Simulation summary

an O vacancy with added NH near the interface of amorphous SiO2 on amorphous InGaZnO4, 6.4 Å into the amorphous InGaZnO4 from interface 1 by HISS (remark: one site in one model; the passivant doesn't stay bonded at the defect; a nearby site is lower; a lower state of another sort isn't counted; includes a wider rearrangement of the stack; an unsure charge correction; the same calculation in HSE06 missed its lab check) → E_t − E_v (+6/+3), a-InGaZnO₄ 1.94 eV